According to r2SCAN, LaSbSc2O6 (R32) (at 4 gigapascals) has a directional harmonic mean hole mass ⟨1/m_h*⟩⁻¹ of 1.450 mₑ.

According to PET-OMat-S (machine-learned potential), TiCr3N4 (Pm-3m) (remark: not the ground state) has a polycrystalline longitudinal sound velocity of 8.255 km/s, a transverse elastic wave velocity in the polycrystal of 4.417 km/s and a θ_D from the mean sound velocity of 706.4 K.